Simulation summary

[r2SCAN] HfZr3N (hafnium zirconium nitride) in Pmn2_1, #31, (001) face, top layer HfZr3, then N: work function = 4.31 eV
[r²SCAN+rVV10] Bi4Sb3Te in Pm, #6, (10-1) face, top layer SbTe, then 2 Bi: work function = 4.26 eV
[r2SCAN] scandium monosulfide in P6_3/mmc, #194, (10-11) face, top layer S, then Sc and S: work function = 3.15 eV
[r2SCAN] ErHg3 intermetallic in P6_3/mmc, #194, (10-11) face, top layer 2 Hg, then ErHg: work function = 4.10 eV
[r2SCAN] TbCo2B2 (terbium cobalt boride) in I4/mmm, #139, (001) face, top layer Tb, then B: work function = 3.28 eV
[r²SCAN+U] Nb9MoO25 (niobium molybdenum oxide) in C2, #5, (001) face, top layer half a layer of O, then Nb, O, half a layer of O and Nb: work function = 3.31 eV
[r2SCAN] Zr3Co2CuAl3 in P-62m, (11-20) surface, ending in 2 Al over Co2Cu: work function = 4.06 eV
[r2SCAN] BaScCo4P4 (barium scandium cobalt phosphide) in P4/mmm, #123, (100) face, top layer BaCo2P2, then ScCo2P2: work function = 3.35 eV
[r2SCAN] HfZr2NiIr2Ga3 in Amm2, #38, (011) face, top layer Ir, then Zr: work function = 4.04 eV
[r2SCAN] σ-Ta2Al, (001) face, top layer half a layer of Ta, then Ta6Al5: work function = 4.06 eV
[r2SCAN] YMo6Se8 (yttrium molybdenum selenide) in R-3, #148, (10-11) face, top layer half a layer of Y, then Se: work function = 4.74 eV
[r2SCAN] scandium monotelluride in P6_3/mmc, #194, (0001) face, top layer half a layer of Te, then Sc: work function = 4.29 eV
[r2SCAN] ordered Ba0.25Sr0.5Ca0.25 in Fm-3m, #225, (111) face, top layer Sr, then Ca: work function = 2.41 eV
[r2SCAN] Y3ZrN4 (yttrium zirconium nitride) in Cmmm, #65, (201) face, top layer Y3ZrN4, then Y3ZrN4: work function = 1.83 eV
[r2SCAN] VRh3 intermetallic in Pm-3m, #221, (110) face, top layer VRh, then 2 Rh: work function = 4.22 eV
[r2SCAN] La2Co3NiP4 (lanthanum cobalt nickel phosphide) in P-4m2, #115, (001) face, top layer half a layer of La, then Co: work function = 1.89 eV
[r²SCAN+rVV10] laitakarite (Bi4Se3), (0001) face, top layer Se, then Bi: work function = 5.03 eV
[r²SCAN+rVV10] Sn3BiAs4 in Cmmm, (201) surface, ending in Sn3BiAs4 over Sn3BiAs4: work function = 4.55 eV
[r2SCAN] GdNiAl2 intermetallic in Cmcm, #63, (010) face, top layer Gd, then 2 Al: work function = 2.72 eV
[r²SCAN+rVV10] inverse perovskite Ba3PbO, (100) face, top layer half a layer of Ba2O, then BaPb: work function = 1.82 eV
[r2SCAN] SrRh2O4 (strontium rhodium oxide) in Pmmn, #59, (001) face, top layer half a layer of Rh, then Sr: work function = 4.07 eV
[r2SCAN] Ti8CN7 in Fm-3m, #225, (111) face, top layer half a layer of Ti, then CN3: work function = 3.49 eV
[r2SCAN] Ti6Rh7Al16 intermetallic in Fm-3m, #225, (111) face, top layer 3 Al, then Al: work function = 4.44 eV
[r2SCAN] rock-salt tin monophosphide in Fm-3m, #225, (110) face, top layer half a layer of SnP, then SnP: work function = 4.44 eV